Calculated properties

Q: What does r2SCAN+rVV10 give for hexagonal Al0.67Sc0.33N (layered, basal planes fixed flat) with site occupancies of 8.33% Ca (cation) and 8.33% O (anion) (fully relaxed Al28Sc16Ca4N44O4 supercell, one special quasi-random structure) (remark: not checked against measurements)?
A: The unit-cell dimension a is 3.473 Å and the unit-cell edge c is 4.369 Å.